When the Si(OH)₃-Si(OH)₃ + HF reaction in water (Si–Si cleavage, cluster model of Si) (3 further explicit waters, etchant at 1 mol/L, associative path) is calculated with ωB97M-V/SMD//B3LYP-D4 (remark: this method missed its lab check; the change with temperature is unreliable), the overall free-energy barrier ΔG‡ (80 °C, largest climb from the reactants or any earlier minimum) is 91.3 kJ mol⁻¹ and the log10 k (Eyring, per bond, k in s⁻¹, 80 °C, 1 M etchant) is -0.6.
We ran ωB97M-V/SMD//B3LYP-D4 on HF₂⁻ attack on a Ge(OH)F₂-SiH₃ cluster representing SiGe with Ge–Si bond rupture in aqueous medium (3 further explicit waters, etchant at 1 mol/L, associative path) (remark: this method missed its lab check; the change with temperature is unreliable; ωB97M-V's barriers for Ge and SiGe are far above those from measured etch rates) and found that its ΔG‡(80 °C, largest rise from reactants or any earlier minimum, incl. off-path) is 158.0 kJ mol⁻¹ and its log10 k (Eyring, per bond, k in s⁻¹, 80 °C, 1 M etchant) is -10.5.
We ran ωB97M-V/SMD//B3LYP-D4 on HF-mediated Si–N bond breaking with H₃O⁺ participation in the Si(NH₂)(OH)₂-NHSiH₃ cluster model of SiN_x in aqueous media (3 further explicit waters, etchant at 1 mol/L, its parts already together, associative path) (remark: this method missed its lab check; the change with temperature is unreliable; probably overstates the barrier, as another protonated group would leave first; rough, as its top isn't a saddle; ωB97M-V's Si-N barriers are far below those from measured etch rates) and found that its overall free-energy barrier ΔG‡ (80 °C, largest climb from the reactants or any earlier minimum) is 26.5 kJ mol⁻¹ and its log₁₀(k_TST/s⁻¹) per bond (80 °C, [preassociated etchant] = 1 M) is 8.9.
When the Si–O bond-breaking reaction of the SiO₂ model cluster Si(OSiH₃)₂F-OSiH₃ with AcOH in water (3 further explicit waters, etchant at 1 mol/L, associative path) is calculated with ωB97M-V/SMD//B3LYP-D4 (remark: this method missed its lab check; the change with temperature is unreliable), the overall free-energy barrier ΔG‡ (80 °C, largest climb from the reactants or any earlier minimum) is 86.5 kJ mol⁻¹ and the log10 k (Eyring, per bond, k in s⁻¹, 80 °C, 1 M etchant) is 0.1.
We ran ωB97M-V/SMD//B3LYP-D4 on the aqueous cleavage of the Ge-Ge bond of GeH-Ge at a corner of a ten-atom cage cut from germanium and capped with H, as on a (111) face (a cluster model of germanium) by F⁻ (3 further explicit waters, etchant at 1 mol/L, direct path with no adduct) (remark: this method missed its lab check; the change with temperature is unreliable; ωB97M-V's barriers for Ge and SiGe are far above those from measured etch rates) and found that its overall free-energy barrier ΔG‡ (80 °C, largest climb from the reactants or any earlier minimum) is 170.8 kJ mol⁻¹ and its log10 k (Eyring, per bond, k in s⁻¹, 80 °C, 1 M etchant) is -12.4.
We ran ωB97M-V/SMD//B3LYP-D4 on F⁻-induced Si–C bond scission in Si(OH)₃–CH₃ (low-k SiCOH cluster model) in aqueous solution (6 further explicit waters, etchant at 1 mol/L, associative path) (remark: this method missed its lab check; the change with temperature is unreliable) and found that its overall free-energy barrier ΔG‡ (80 °C, largest climb from the reactants or any earlier minimum) is 163.4 kJ mol⁻¹ and its log10 k (Eyring, per bond, k in s⁻¹, 80 °C, 1 M etchant) is -11.3.
When the aqueous cleavage of the Al-O bond of AlCl2(H2O)-OAl(OH)2(H2O) (a cluster model of Al2O3) by HF with H3O⁺ (3 further explicit waters, etchant at 1 mol/L, its parts already together, a path on which the metal first binds the new group) is calculated with ωB97M-V/SMD//B3LYP-D4 (remark: this method missed its lab check; the change with temperature is unreliable; the metal has fewer neighbors than in many solids, so may react far more easily than its film; the metal may hold too few waters; ωB97M-V's barriers on metals are below measured ones; forms with a further bridge, which can be much lower, were left out), the overall free-energy barrier ΔG‡ (80 °C, largest climb from the reactants or any earlier minimum) is 46.4 kJ mol⁻¹ and the log₁₀(k_TST/s⁻¹) per bond (80 °C, [preassociated etchant] = 1 M) is 6.0.
When the H₃PO₄-aided aqueous reaction of water with the SiCN model cluster SiF₃-N(CH₃)SiH₃ that breaks the Si–N bond (3 further explicit waters, etchant at 1 mol/L, associative path) is calculated with ωB97M-V/SMD//B3LYP-D4 (remark: this method missed its lab check; the change with temperature is unreliable; ωB97M-V's Si-N barriers are far below those from measured etch rates), the overall free-energy barrier ΔG‡ (80 °C, largest climb from the reactants or any earlier minimum) is 48.2 kJ mol⁻¹, the log10 k (Eyring, per bond, k in s⁻¹, 80 °C, 1 M etchant) is 5.7, the overall free-energy barrier ΔG‡ (160 °C, largest climb from the reactants or any earlier minimum) is 62.9 kJ mol⁻¹ and the log10 k (Eyring, per bond, k in s⁻¹, 160 °C, 1 M etchant) is 5.4.
We ran ωB97M-V/SMD//B3LYP-D4 on Ge–Si bond cleavage in Ge(SiH₃)(OH)₂-SiH₃ (a cluster model of SiGe) by HF in aqueous solution (1 further explicit water, etchant at 1 mol/L, direct path with no adduct) (remark: this method missed its lab check; the change with temperature is unreliable; ωB97M-V's barriers for Ge and SiGe are far above those from measured etch rates) and found that its overall free-energy barrier ΔG‡ (80 °C, largest climb from the reactants or any earlier minimum) is 200.3 kJ mol⁻¹ and its log10 k (Eyring, per bond, k in s⁻¹, 80 °C, 1 M etchant) is -16.8.
When the Ge(GeH₃)(OH)₂-GeH₃ + F⁻ reaction in water (Ge-Ge cleavage, Ge cluster model) (2 further explicit waters, etchant at 1 mol/L, associative path) is calculated with ωB97M-V/SMD//B3LYP-D4 (remark: this method missed its lab check; the change with temperature is unreliable; ωB97M-V's barriers for Ge and SiGe are far above those from measured etch rates), the overall free-energy barrier ΔG‡ (80 °C, largest climb from the reactants or any earlier minimum) is 116.6 kJ mol⁻¹ and the log10 k (Eyring, per bond, k in s⁻¹, 80 °C, 1 M etchant) is -4.4.
When the aqueous cleavage of the Ge-Ge bond of Ge(OH)2-Ge on an edge of a ten-atom cage cut from germanium and capped with H, as on a (100) face (a cluster model of germanium) by OH⁻ (3 further explicit waters, etchant at 1 mol/L, associative path) is calculated with ωB97M-V/SMD//B3LYP-D4 (remark: this method missed its lab check; the change with temperature is unreliable; ωB97M-V's barriers for Ge and SiGe are far above those from measured etch rates), the overall free-energy barrier ΔG‡ (80 °C, largest climb from the reactants or any earlier minimum) is 87.5 kJ mol⁻¹ and the log10 k (Eyring, per bond, k in s⁻¹, 80 °C, 1 M etchant) is -0.1.
We ran ωB97M-V/SMD//B3LYP-D4 on the aqueous cleavage of the W-O bond of WO2(OH)-OWO2OH (a cluster model of WO3) by HF2⁻ (1 further explicit water, etchant at 1 mol/L, a path on which the metal first binds the new group) (remark: this method missed its lab check; the change with temperature is unreliable; the metal has fewer neighbors than in many solids, so may react far more easily than its film; the metal may hold too few waters; with so few waters the barrier may be far off; ωB97M-V's barriers on metals are below measured ones; forms with a further bridge, which can be much lower, were left out) and found that its overall free-energy barrier ΔG‡ (80 °C, largest climb from the reactants or any earlier minimum) is 38.8 kJ mol⁻¹ and its log10 k (Eyring, per bond, k in s⁻¹, 80 °C, 1 M etchant) is 7.1.